Simulation summary

r2SCAN+rVV10 predicts that SnHgS2 (space group R3m) has a ΔE$_{f}$ of -0.3 eV/atom.